{"formula": "cubic HfIr₂Zn", "sg": "#225", "xc": "DFT (r2SCAN)", "remark": "metallic, and in good metals electrons carry most of the heat", "electronic thermal conductivity by Wiedemann Franz at 300 K [W/(m K)]": 85, "bulk over shear modulus": 2.34, "longitudinal sound speed [km/s]": 4.63, "transverse sound speed [km/s]": 2.42, "mean sound speed [km/s]": 2.70, "Debye temperature [K]": 324, "minimum lattice thermal conductivity [W/(m K)]": 0.85}
{"formula": "hexagonal CaMg₂", "sg": "#194", "xc": "DFT (r2SCAN)", "remark": "metallic, and in good metals electrons carry most of the heat", "electronic thermal conductivity by Wiedemann Franz at 300 K [W/(m K)]": 59, "bulk over shear modulus": 1.41, "longitudinal sound speed [km/s]": 5.98, "transverse sound speed [km/s]": 3.61, "mean sound speed [km/s]": 3.99, "Debye temperature [K]": 390, "minimum lattice thermal conductivity [W/(m K)]": 0.79, "measured": "Debye temperature = 426 K (from elastic constants)"}
{"formula": "tetragonal ZrAg₅", "sg": "#123", "xc": "DFT (r2SCAN)", "remark": "metallic, and in good metals electrons carry most of the heat", "electronic thermal conductivity by Wiedemann Franz at 300 K [W/(m K)]": 38, "bulk over shear modulus": 3.52, "longitudinal sound speed [km/s]": 3.82, "transverse sound speed [km/s]": 1.73, "mean sound speed [km/s]": 1.95, "Debye temperature [K]": 221, "minimum lattice thermal conductivity [W/(m K)]": 0.59}
{"formula": "tetragonal HfRhPtZn", "sg": "#119", "xc": "DFT (r2SCAN)", "remark": "metallic, and in good metals electrons carry most of the heat", "electronic thermal conductivity by Wiedemann Franz at 300 K [W/(m K)]": 83, "bulk over shear modulus": 2.56, "longitudinal sound speed [km/s]": 4.60, "transverse sound speed [km/s]": 2.33, "mean sound speed [km/s]": 2.61, "Debye temperature [K]": 312, "minimum lattice thermal conductivity [W/(m K)]": 0.83}
{"formula": "Rh2Sb", "sg": "Pnma", "xc": "DFT (r2SCAN)", "remark": "metallic, and in good metals electrons carry most of the heat", "electronic thermal conductivity by Wiedemann Franz at 300 K [W/(m K)]": 11, "bulk over shear modulus": 3.34, "longitudinal sound speed [km/s]": 4.76, "transverse sound speed [km/s]": 2.20, "mean sound speed [km/s]": 2.48, "Debye temperature [K]": 292, "minimum lattice thermal conductivity [W/(m K)]": 0.80}
{"formula": "tetragonal Sc₃Rh₂Pt", "sg": "#123", "xc": "DFT (r2SCAN)", "remark": "metallic, and in good metals electrons carry most of the heat", "electronic thermal conductivity by Wiedemann Franz at 300 K (PBEsol) [W/(m K)]": 84, "bulk over shear modulus": 6.20, "longitudinal sound speed [km/s]": 4.56, "transverse sound speed [km/s]": 1.66, "mean sound speed [km/s]": 1.89, "Debye temperature [K]": 219, "minimum lattice thermal conductivity [W/(m K)]": 0.66}
{"formula": "TmRuGe", "sg": "Pnma", "xc": "DFT (r2SCAN)", "remark": "metallic, and in good metals electrons carry most of the heat", "electronic thermal conductivity by Wiedemann Franz at 300 K [W/(m K)]": 11, "bulk over shear modulus": 2.65, "longitudinal sound speed [km/s]": 4.47, "transverse sound speed [km/s]": 2.24, "mean sound speed [km/s]": 2.51, "Debye temperature [K]": 286, "minimum lattice thermal conductivity [W/(m K)]": 0.73}
{"formula": "purple plague (AuAl₂)", "xc": "DFT (r2SCAN)", "remark": "metallic, and in good metals electrons carry most of the heat", "electronic thermal conductivity by Wiedemann Franz at 300 K [W/(m K)]": 120, "bulk over shear modulus": 2.80, "longitudinal sound speed [km/s]": 4.79, "transverse sound speed [km/s]": 2.36, "mean sound speed [km/s]": 2.65, "Debye temperature [K]": 300, "minimum lattice thermal conductivity [W/(m K)]": 0.77, "measured": "Debye temperature = 192 K (from 197Au recoil-free fraction, Mössbauer recoil-free fraction)"}
{"formula": "orthorhombic Ta₂VB₄", "sg": "#71", "xc": "DFT (r2SCAN)", "remark": "metallic, and in good metals electrons carry most of the heat", "electronic thermal conductivity by Wiedemann Franz at 300 K [W/(m K)]": 55, "bulk over shear modulus": 1.33, "longitudinal sound speed [km/s]": 7.31, "transverse sound speed [km/s]": 4.48, "mean sound speed [km/s]": 4.94, "Debye temperature [K]": 687, "minimum lattice thermal conductivity [W/(m K)]": 2.0}
{"formula": "cubic Er₄Sb₃", "sg": "#220", "xc": "r2SCAN+rVV10", "remark": "metallic, and in good metals electrons carry most of the heat", "electronic thermal conductivity by Wiedemann Franz at 300 K (r2SCAN) [W/(m K)]": 6.1, "bulk over shear modulus": 2.18, "longitudinal sound speed [km/s]": 3.66, "transverse sound speed [km/s]": 1.95, "mean sound speed [km/s]": 2.18, "Debye temperature [K]": 218, "minimum lattice thermal conductivity [W/(m K)]": 0.48}
{"formula": "monoclinic Ti₅VC₄", "sg": "#12", "xc": "DFT (r2SCAN)", "remark": "metallic, and in good metals electrons carry most of the heat", "electronic thermal conductivity by Wiedemann Franz at 300 K [W/(m K)]": 9.4, "bulk over shear modulus": 2.15, "longitudinal sound speed [km/s]": 8.01, "transverse sound speed [km/s]": 4.29, "mean sound speed [km/s]": 4.79, "Debye temperature [K]": 628, "minimum lattice thermal conductivity [W/(m K)]": 1.8}
{"formula": "tetragonal MnGaGe", "sg": "#129", "xc": "DFT (r2SCAN)", "remark": "metallic, and in good metals electrons carry most of the heat", "electronic thermal conductivity by Wiedemann Franz at 300 K (PBEsol) [W/(m K)]": 8.3, "bulk over shear modulus": 1.78, "longitudinal sound speed [km/s]": 4.45, "transverse sound speed [km/s]": 2.52, "mean sound speed [km/s]": 2.80, "Debye temperature [K]": 330, "minimum lattice thermal conductivity [W/(m K)]": 0.83}